When trigonal BiO6OsSc [P-31c, No. 163] is calculated with r²SCAN, the ΔHf is -1.9 eV atom⁻¹.

We ran r²SCAN on orthorhombic Pt3Y3Zn [Cmcm, No. 63] and found that its ΔHf is -1.2 eV atom⁻¹.

When TlCaMnCl5 [C2/c] is calculated with r²SCAN+U+rVV10, the ΔHf is -1.9 eV atom⁻¹.

We ran r²SCAN on cubic Au2MgZr [Fm-3m, No. 225] and found that its ΔHf is -0.6 eV atom⁻¹.

When rhombohedral BrNRa2 [R-3m, No. 166] is calculated with r²SCAN+rVV10, the ΔHf is -1.3 eV atom⁻¹.

We ran r²SCAN on monoclinic Li2S6UY2 [C2/m, No. 12] and found that its ΔHf is -2.0 eV atom⁻¹.

We ran r²SCAN on orthorhombic Hf2Ir3Ru3 [Pmmm, No. 47] and found that its ΔHf is -0.5 eV atom⁻¹.

We ran r²SCAN on orthorhombic Ag3Cu2Pd3 [Immm, No. 71] and found that its ΔHf is -0.1 eV atom⁻¹.

When rhombohedral Cu3FeLi4O8 [R-3m, No. 166] is calculated with r²SCAN+U, the ΔHf is -1.5 eV atom⁻¹.

We ran r²SCAN+rVV10 on triclinic C24H26N2O2Si2 [P-1, No. 2] and found that its ΔHf is -0.1 eV atom⁻¹.

When triclinic Ac4Cr3MgO12 [P-1, No. 2] is calculated with r²SCAN+U, the ΔHf is -3.2 eV atom⁻¹.

We ran r²SCAN on rhombohedral BiMgO6Sc2 [R3, No. 146] and found that its ΔHf is -2.8 eV atom⁻¹.